* Y2IrSi2 (space group C2/m, No. 12): PBEsol volume 19.1 Å³ per atom